SnRbKI6 [Pc]; DFT-r2SCAN; average distance from K to its 8 nearest neighbors 3.766 Å; average distance from Rb to its 8 nearest neighbors 3.815 Å